(101)-oriented ZnFeSnO4 surface [Imma, no. 74], terminated by Fe over Zn and, on the other side, terminated by Zn over 4 O; r2SCAN meta-GGA; surface energy γ̄ (mean of top and bottom surfaces) 1.08 J/m^2; average of the principal surface stresses (mean of both faces, tension positive) -0.1 N/m
(110)-oriented ordered Ga0.75Al0.25 surface [Cmmm, no. 65], terminated by GaAl over 2 Ga and, on the other side, terminated by 2 Ga over GaAl; r2SCAN meta-GGA; surface energy γ̄ (mean of top and bottom surfaces) 0.49 J/m^2; average of the principal surface stresses (mean of both faces, tension positive) 1.4 N/m
(100)-oriented UCu4Al8 surface [I4/mmm, no. 139], terminated by Al over Al and 4 Cu and, on the other side, terminated by UAl4 over Al; r2SCAN meta-GGA; surface energy γ̄ (mean of top and bottom surfaces) 1.21 J/m^2; average of the principal surface stresses (mean of both faces, tension positive) 1.9 N/m
(0001)-oriented NdAuSn surface [P6_3mc, no. 186], terminated by half a layer of Nd over Au and, on the other side, terminated by half a layer of Nd over Sn; r2SCAN meta-GGA; surface energy γ̄ (mean of top and bottom surfaces) 1.22 J/m^2; average of the principal surface stresses (mean of both faces, tension positive) 0.7 N/m
(0001)-oriented Co5Ni surface [P-62m, no. 189], terminated by Co2Ni over 3 Co and, on the other side, terminated by 3 Co over Co2Ni; r2SCAN meta-GGA; surface energy γ̄ (mean of top and bottom surfaces) 2.27 J/m^2; average of the principal surface stresses (mean of both faces, tension positive) 2.2 N/m
(100)-oriented C15 GdMg2 surface, terminated by 2 Mg over Gd and, on the other side, terminated by Gd over 2 Mg; r2SCAN meta-GGA; surface energy γ̄ (mean of top and bottom surfaces) 0.99 J/m^2; average of the principal surface stresses (mean of both faces, tension positive) 0.4 N/m
(10-11)-oriented ZrNbC2 surface [R-3m, no. 166], terminated by Zr over C and, on the other side, terminated by C over Nb; r2SCAN meta-GGA; surface energy γ̄ (mean of top and bottom surfaces) 3.16 J/m^2; average of the principal surface stresses (mean of both faces, tension positive) 0.5 N/m
orthorhombic CsPbCl3 [Pnma], (010) surface, ending in Cl over Pb and, on the other side, ending in CsCl over Cl; r2SCAN+rVV10; surface energy γ̄ (mean of top and bottom surfaces) 0.23 J/m^2; average of the principal surface stresses (mean of both faces, tension positive) -0.1 N/m
(11-21)-oriented TiCrP surface [P-62m, no. 189], terminated by 2 P over 2 Ti and, on the other side, terminated by CrP over Ti; r2SCAN meta-GGA; surface energy γ̄ (mean of top and bottom surfaces) 1.94 J/m^2; average of the principal surface stresses (mean of both faces, tension positive) -0.3 N/m
(10-10)-oriented YRu3Si2 surface [P6/mmm, no. 191], terminated by half a layer of Si over 2 Ru and, on the other side, terminated by half a layer of Si over YRu; r2SCAN meta-GGA; surface energy γ̄ (mean of top and bottom surfaces) 2.23 J/m^2; average of the principal surface stresses (mean of both faces, tension positive) 2.9 N/m
(20-1)-oriented SrSn(PO4)2 surface [C2/c, no. 15], terminated by half a layer of Sr over O; r2SCAN meta-GGA; surface energy γ̄ (mean of top and bottom surfaces) 0.87 J/m^2; filled surface-state position with respect to the VB maximum 0.80 eV; energy separation of unfilled surface states below the conduction-band bottom 0.94 eV; average of the principal surface stresses (mean of both faces, tension positive) 0.5 N/m
(021)-oriented InAl2Sb3 surface [Cc, no. 9], terminated by half a layer of In over Sb; r2SCAN+rVV10; surface energy γ̄ (mean of top and bottom surfaces) 0.83 J/m^2; average of the principal surface stresses (mean of both faces, tension positive) 0.7 N/m
AgCd2InS4 [Cm], (001) surface, ending in Cd over S and, on the other side, ending in Ag over S; r2SCAN+rVV10; surface energy γ̄ (mean of top and bottom surfaces) 0.53 J/m^2; average of the principal surface stresses (mean of both faces, tension positive) -0.3 N/m
(001)-oriented MnFeCo6 surface [Amm2, no. 38], terminated by FeCo3 over MnCo3 and, on the other side, terminated by MnCo3 over FeCo3; r2SCAN meta-GGA; surface energy γ̄ (mean of top and bottom surfaces) 2.42 J/m^2; average of the principal surface stresses (mean of both faces, tension positive) 1.8 N/m
(001)-oriented YMg5Rh surface [Cmcm, no. 63], terminated by Mg over Mg and Mg and, on the other side, terminated by Mg over Mg and YRh; r2SCAN meta-GGA; surface energy γ̄ (mean of top and bottom surfaces) 0.96 J/m^2; average of the principal surface stresses (mean of both faces, tension positive) 0.4 N/m
(100)-oriented ordered CdSnSb0.5As1.5 surface [C2, no. 5], terminated by half a layer of SbAs over CdSn; r2SCAN+rVV10; surface energy γ̄ (mean of top and bottom surfaces) 0.66 J/m^2; average of the principal surface stresses (mean of both faces, tension positive) 1.0 N/m